Simulation summary

PBEsol at r2SCAN's lattice predicts that H(i) in ferroelectric orthorhombic hafnium(IV) oxide (defect charge -1, C1 point symmetry) has a mean distance from H to 2 Hf neighbours (for the defect's H, 96-site cell, one k-point) of 1.982 Å.